Formula	Space group	Method	Result
ZnIn2SnO6	R3	r2SCAN	Zn–O nearest-neighbor distance 2.03 Å; Sn–O nearest-neighbor distance 2.04 Å; In–O nearest-neighbor distance 2.12 Å
BaC2O4·H2O	C2/m	r2SCAN	H–O nearest-neighbor distance 0.98 Å; C–O nearest-neighbor distance 1.25 Å; Ba–O nearest-neighbor distance 2.76 Å
BaBAsS4	Pnma	r2SCAN+rVV10	B–S nearest-neighbor distance 1.77 Å; As–S nearest-neighbor distance 2.21 Å; Ba–S nearest-neighbor distance 3.15 Å
rhombohedral RbTbSe2	R-3m	r2SCAN+rVV10	Tb–Se nearest-neighbor distance 2.89 Å; Rb–Se nearest-neighbor distance 3.40 Å
LaBiO4	P21/c	r2SCAN	Bi–O nearest-neighbor distance 2.07 Å; La–O nearest-neighbor distance 2.39 Å
monoclinic InSbSe4	P2/m	r2SCAN+rVV10	Sb–Se nearest-neighbor distance 2.68 Å; In–Se nearest-neighbor distance 2.74 Å
tetragonal LaBiV2O8	I-4m2	r2SCAN	V–O nearest-neighbor distance 1.71 Å; Bi–O nearest-neighbor distance 2.42 Å; La–O nearest-neighbor distance 2.44 Å
hexagonal lanthanum indate	P6_3/mmc	r2SCAN	In–O nearest-neighbor distance 2.07 Å; La–O nearest-neighbor distance 2.43 Å
hexagonal cesium nickel chloride	P6_3/mmc	r2SCAN+U+rVV10	Ni–Cl nearest-neighbor distance 2.42 Å; Cs–Cl nearest-neighbor distance 3.56 Å
HoCrO3	Pnma	r2SCAN+U	Cr–O nearest-neighbor distance 1.98 Å; Ho–O nearest-neighbor distance 2.21 Å
monoclinic ordered BaTe0.2S0.8	C2/m	r2SCAN+rVV10	Ba–S nearest-neighbor distance 3.17 Å; Ba–Te nearest-neighbor distance 3.37 Å
ThCuPO	P4/nmm	r2SCAN	Th–O nearest-neighbor distance 2.39 Å; Cu–P nearest-neighbor distance 2.40 Å
ZrCuSiAs-type LaZnAsO	P4/nmm	r2SCAN	La–O nearest-neighbor distance 2.38 Å; Zn–As nearest-neighbor distance 2.56 Å
hexagonal CaGa2P2	P6_3/mmc	r2SCAN	Ga–P nearest-neighbor distance 2.43 Å; Ca–P nearest-neighbor distance 2.92 Å
Ag3TaTe4	P-43m	r2SCAN+rVV10	Ta–Te nearest-neighbor distance 2.70 Å; Ag–Te nearest-neighbor distance 2.73 Å
Cs2AgNbS4	Fddd	r2SCAN+rVV10	Nb–S nearest-neighbor distance 2.30 Å; Ag–S nearest-neighbor distance 2.53 Å; Cs–S nearest-neighbor distance 3.53 Å